Computed values

An ordered monolayer of the carboxylic acid C11H5F17O2 (R-COOH → RCOO* + ½ H2, R = 1H,1H,2H,2H-perfluorodecyl) on bare Ru(0001) surface (2.27 molecules/nm², 1 per cell) was studied in BEEF-vdW on rev-vdW-DF2 geometries (remark: this kind of calculation missed its lab check; such changes were mostly too negative), where its work function shift ΔΦ on coating equals -0.57 eV. An ordered monolayer of the silanetriol C11H26O4Si (O-H* + R-Si(OH)3 → O-Si(OH)2R* + H2O, R = 11-hydroxyundecyl) on (101)-oriented α-cristobalite SiO2 with 4.9 × 10¹⁴ single ≡Si-OH groups per cm² (4.9 molecules/nm², 2 per cell) was studied in optB88-vdW on rev-vdW-DF2 geometries (remark: this kind of calculation missed its lab check; such changes were mostly too negative; the silanes aren't cross-linked), where its work function shift relative to the uncoated surface, from the vacuum potential step in the absence of band bending equals 1.10 eV. Within rev-vdW-DF2, an ordered monolayer of the alkyne C8H6 (R-C≡CH → RCC* + ½ H2, R = phenyl) on bare Mo(110) (4.09 molecules per nm², 2 per cell) (remark: this kind of calculation missed its lab check; such changes were mostly too negative) is found to have a work function shift ΔΦ on coating of -0.78 eV. Within rev-vdW-DF2, an ordered monolayer of the phosphonic acid C12H27O3P (R-PO(OH)2 → RPO3H* + H*, R = dodecyl, H* on a surface anion) on clean (-111) surface of monoclinic HfO2 (4.58 molecules/nm², 2 per cell) (remark: this kind of calculation missed its lab check; such changes were mostly too negative; a proton has passed between the heads, so the equation gives their average form) is found to have a work function shift relative to the uncoated surface, from the vacuum potential step in the absence of band bending of -1.31 eV. An ordered monolayer of the thiol C2H6S (R-SH → RS* + H*, R = ethyl, H* on a surface anion) on pristine (101) face of TiO2 in the anatase structure (3.45 molecules/nm², 2 per cell) was studied in r2SCAN+rVV10 on rev-vdW-DF2 geometries (remark: this kind of calculation missed its lab check; such changes were mostly too negative; protons moved, so the layer isn't quite the equation's product), where its work function shift relative to the uncoated surface, from the vacuum potential step in the absence of band bending equals -1.60 eV. Within optB88-vdW on rev-vdW-DF2 geometries, an ordered monolayer of the carboxylic acid C13H26O2 (R-COOH → RCOO* + H*, R = dodecyl, H* on a surface anion) on clean (001) surface of monoclinic WO3 (3.69 molecules/nm², 2 per cell) (remark: this kind of calculation missed its lab check; such changes were mostly too negative; protons moved, so the layer isn't quite the equation's product) is found to have a work function shift relative to the uncoated surface, from the vacuum potential step in the absence of band bending of -1.92 eV. An ordered monolayer of the thiol C2H6S (R-SH → RS* + H*, R = ethyl, H* on a surface anion) on clean (0001) facet of α-phase Al2O3 (3.41 molecules/nm², 2 per cell) was studied in rev-vdW-DF2 (remark: this kind of calculation missed its lab check; such changes were mostly too negative), where its work function shift relative to the uncoated surface, from the vacuum potential step in the absence of band bending equals 1.10 eV. An ordered monolayer of the phosphonic acid C12H27O3P (R-PO(OH)2 → RPO3H* + ½ H2, R = dodecyl) on bare Ir(111) surface (5.24 molecules/nm², 1 per cell) was studied in optB88-vdW on rev-vdW-DF2 geometries (remark: this kind of calculation missed its lab check; such changes were mostly too negative; noisy by about 0.05 eV), where its work function shift ΔΦ on coating equals -2.74 eV. Within BEEF-vdW on rev-vdW-DF2 geometries, an ordered monolayer of the sulfonic acid C12H26O3S (R-SO3H → RSO3* + H*, R = dodecyl, H* on a surface anion) on clean (-111) surface of monoclinic ZrO2 (4.51 molecules/nm², 2 per cell) (remark: this kind of calculation missed its lab check; such changes were mostly too negative) is found to have a work function shift relative to the uncoated surface, from the vacuum potential step in the absence of band bending of -0.31 eV. An ordered monolayer of the thiol C4H10S (R-SH → RS* + ½ H2, R = butyl) on bare Cu(111) surface (5.21 molecules/nm², 2 per cell) was studied in r2SCAN+rVV10 on rev-vdW-DF2 geometries (remark: this kind of calculation missed its lab check; without the metal adatoms that real thiolates bind; such changes were mostly too negative), where its work function shift ΔΦ on coating equals -1.50 eV. Within optB88-vdW on rev-vdW-DF2 geometries, an ordered monolayer of the alkyne C20H38 (R-C≡CH → RCC* + ½ H2, R = octadecyl) on bare Au(111) surface (3.92 molecules/nm², 2 per cell) (remark: this kind of calculation missed its lab check; such changes were mostly too negative; noisy by about 0.05 eV; without the herringbone reconstruction) is found to have a work function shift ΔΦ on coating of -1.89 eV. An ordered monolayer of the thiol C4H10S (R-SH → RS* + H*, R = butyl, H* on a surface anion) on bare wurtzite ZnO(10-10) (3.98 molecules/nm², 2 per cell) was studied in rev-vdW-DF2 (remark: this kind of calculation missed its lab check; such changes were mostly too negative), where its work function shift relative to the uncoated surface, from the vacuum potential step in the absence of band bending equals -0.70 eV. Within optB88-vdW on rev-vdW-DF2 geometries, an ordered monolayer of the thiol C11H24OS (R-SH → RS* + ½ H2, R = 11-hydroxyundecyl) on bare Co(0001) surface (3.81 molecules/nm², 1 per cell) (remark: this kind of calculation missed its lab check; such changes were mostly too negative; noisy by about 0.05 eV) is found to have a work function shift ΔΦ on coating of -2.65 eV. Within rev-vdW-DF2, an ordered monolayer of the thiol C6H6S (R-SH → RS* + ½ H2, R = phenyl) on bare Pt(111) surface (3.75 molecules/nm², 1 per cell) (remark: this kind of calculation missed its lab check; such changes were mostly too negative) is found to have a work function shift ΔΦ on coating of -1.97 eV. An ordered monolayer of the phosphonic acid C18H39O3P (R-PO(OH)2 → RPO3H* + ½ H2, R = octadecyl) on bare Ag(111) surface (3.97 molecules/nm², 2 per cell) was studied in r2SCAN+rVV10 on rev-vdW-DF2 geometries (remark: this kind of calculation missed its lab check; such changes were mostly too negative), where its work function shift ΔΦ on coating equals -0.56 eV. Within rev-vdW-DF2, an ordered monolayer of the thiol C11H24OS (R-SH → RS* + H*, R = 11-hydroxyundecyl, H* on a surface anion) on bare Cu2O(111) (4.84 molecules per nm², 3 per cell) (remark: this kind of calculation missed its lab check; such changes were mostly too negative; a non-stoichiometric surface may be more stable; the molecules pull a cation off the surface, and may etch it) is found to have a work function shift relative to the uncoated surface, from the vacuum potential step in the absence of band bending of -0.60 eV.